DFT results

* an O vacancy with added H near the interface of amorphous Al2O3 on amorphous InGaZnO4, 2.4 Å into the amorphous InGaZnO4 from interface 1: DFT-HSE06 (remark: one site in one model; a nearby site is lower; a lower state of another sort isn't counted; a lower structure may be missing; the passivant doesn't stay bonded at the defect; its depth differs with its charge; not checked against measurements) binding energy (positive if bound) relative to a free H atom (charge +2 before and after) 1.30 eV
* an O vacancy with added H near the interface of amorphous SiO2 on amorphous InGaZnO4, 1.6 Å into the amorphous SiO2 from interface 1: HISS (remark: one site in one model; a nearby site is lower; a lower state of another sort isn't counted; the passivant doesn't stay bonded at the defect; not checked against measurements) binding energy (positive if bound) relative to a free H atom (charge +1 before and after) 4.35 eV
* extra H atom at the dangling bond of a C atom bound to three Si atoms near the interface in model 2 of SiO2 on the (0001) and (000-1) faces of 4H-SiC, 0.9 Å into the 4H-SiC from its (000-1) carbon-face interface with SiO2 (interface 2): DFT-r2SCAN (remark: one site in one model; a lower structure may be missing; the same calculation in HSE06 missed its lab check) binding energy (positive if bound) relative to a free H atom (charge 0 before and after) 4.39 eV, binding energy (positive if bound) relative to a free H atom (Fermi level at the VBM of 4H-SiC) 4.39 eV, binding energy (positive if bound) relative to a free H atom (Fermi level at mid-gap of 4H-SiC) 4.39 eV, binding energy (positive if bound) relative to a free H atom (Fermi level at the CBM of 4H-SiC) 3.11 eV
* Ge_Zn with added H near the a-Al2O3/a-InGaZn4O7 interface, at a depth of 2.3 Å in amorphous InGaZn4O7 from interface 1: HISS (remark: one site in one model; includes a wider rearrangement of the stack; not checked against measurements) binding energy (positive if bound) relative to a free H atom (charge +2 before and after) 1.05 eV, binding energy (positive if bound) relative to a free H atom (Fermi level at the CBM of amorphous InGaZn4O7) 2.64 eV